ωB97M-V/SMD//B3LYP-D4 with 12 explicit outer waters gives the aqueous equilibrium [Ag(S2O3)(H2O)]⁻ + S2O3²⁻ ⇌ [Ag(S2O3)2]³⁻ + H2O (ligand, in any protonation state: thiosulfate) (remark: this method missed its lab check; the method's mean absolute error on like measurements is 1.8 log units) a log10 of the stability constant at 25 °C of 7.9 and a standard reaction Gibbs energy at 25 °C of -45.2 kJ mol⁻¹.

ωB97M-V/C-PCM//B3LYP-D4 with no outer waters gives F⁻ coordination to aqueous [NiF2(H2O)4] forming [NiF3(H2O)3]⁻ with loss of H2O (remark: the same calculation in ωB97M-V/SMD missed its lab check) a log10 of the stability constant at 25 °C of 8.1.

r2SCAN-D4/SMD//B3LYP-D4 with 12 explicit outer waters gives the reaction [VOF(H2O)4]⁺ + F⁻ ⇌ [VOF2(H2O)3] + H2O in aqueous solution (remark: the same calculation in ωB97M-V/SMD missed its lab check; the method's mean absolute error on like measurements is 1.9 log units) a log10 of the stability constant at 25 °C of 2.3.

ωB97M-V/SMD//B3LYP-D4 with no outer waters gives the aqueous 1:1 reaction of [Al(H2O)6]³⁺ with the C2H6O7P2²⁻ anion yielding [Al(C2H6O7P2)(H2O)5]⁺ plus H2O (ligand, in any protonation state: 1-hydroxyethane-1,1-diphosphonate) (remark: this method missed its lab check; the method's mean absolute error on like measurements is 8.1 log units) a log10 of the stability constant at 25 °C of 21.1 and a standard reaction Gibbs energy at 25 °C of -120.2 kJ mol⁻¹.

LC-ωPBE-D3(BJ)/SMD//B3LYP-D4 with no outer waters predicts that the reaction [Ru(H2O)6]²⁺ + C3H4N2 ⇌ [Ru(C3H4N2)(H2O)5]²⁺ + H2O in aqueous solution (ligand, in any protonation state: pyrazole) (remark: the same calculation in ωB97M-V/SMD missed its lab check; the method's mean absolute error on like measurements is 8.8 log units) has a log10 of the stability constant at 25 °C of 9.7.

ωB97M-V/SMD//B3LYP-D4 with 12 explicit outer waters plus a DLPNO-CCSD(T) correction found without them predicts that the aqueous equilibrium [Au(H2O)2]⁺ + C6H5N3 ⇌ [Au(C6H5N3)(H2O)]⁺ + H2O (ligand, in any protonation state: benzotriazole) (remark: the same calculation in ωB97M-V/SMD missed its lab check; the method's mean absolute error on like measurements is 2.3 log units) has a log10 of the stability constant at 25 °C of 10.1.

r2SCAN-D4/SMD//B3LYP-D4 with no outer waters gives the substitution of H2O in [Zn(H2O)6]²⁺ by Br⁻ to give [ZnBr(H2O)5]⁺ in water (remark: the same calculation in ωB97M-V/SMD missed its lab check; the method's mean absolute error on like measurements is 8.8 log units) a log10 of the stability constant at 25 °C of 6.2.

PBE0-D3(BJ)/SMD//B3LYP-D4 with no outer waters gives the complexation equilibrium [In(C2H3O2)(H2O)5]²⁺ + C2H3O2⁻ ⇌ [In(C2H3O2)2(H2O)4]⁺ + H2O in water (ligand, in any protonation state: acetate) (remark: the same calculation in ωB97M-V/SMD missed its lab check; the method's mean absolute error on like measurements is 8.8 log units) a log10 of the stability constant at 25 °C of 10.5.

LC-ωPBE-D3(BJ)/SMD//B3LYP-D4 with no outer waters gives the aqueous ligand exchange [Ru(H2O)6]³⁺ + C2O4²⁻ → [Ru(C2O4)(H2O)4]⁺ + 2 H2O (ligand, in any protonation state: oxalate) (remark: the same calculation in ωB97M-V/SMD missed its lab check; the method's mean absolute error on like measurements is 8.8 log units) a log10 of the stability constant at 25 °C of 26.4.

PBE0-D3(BJ)/SMD//B3LYP-D4 with no outer waters predicts that the substitution of H2O in [GaCl(H2O)5]²⁺ by Cl⁻ to give [GaCl2(H2O)4]⁺ in water (remark: the same calculation in ωB97M-V/SMD missed its lab check; the method's mean absolute error on like measurements is 8.8 log units) has a log10 of the stability constant at 25 °C of 12.0.

LC-ωPBE-D3(BJ)/SMD//B3LYP-D4 with no outer waters predicts that [Fe(NH3)(H2O)5]³⁺ + NH3 ⇌ [Fe(NH3)2(H2O)4]³⁺ + H2O in water (remark: the same calculation in ωB97M-V/SMD missed its lab check; the method's mean absolute error on like measurements is 8.8 log units) has a log10 of the stability constant at 25 °C of 6.9.

PBE0-D3(BJ)/SMD//B3LYP-D4 with no outer waters predicts that [Cd(NH2OH)(H2O)5]²⁺ + NH2OH = [Cd(NH2OH)2(H2O)5]²⁺ (aqueous) (ligand, in any protonation state: hydroxylamine) (remark: the same calculation in ωB97M-V/SMD missed its lab check; the method's mean absolute error on like measurements is 8.8 log units) has a log10 of the stability constant at 25 °C of 0.3.